Calculated properties

[r²SCAN+rVV10] GaN(0001) with a 3/4 ratio of F to top-layer Ga, after replacement of 1.0 N per nm² with 3 F per N, in-plane supercell area: 1.05 nm2 (remark: a rebuilt layer, which a real surface needn't reach; from a provisional projection; the polar slab has an unscreened field): bond-averaged ICOHP before surface treatment for the surviving backbonds to F and N of a surface Ga atom to which the treatment attaches 1 new F = -5.45 eV, average ICOHP of intact back bonds to F and N after modification, for surface Ga bonded to 1 added F = -5.04 eV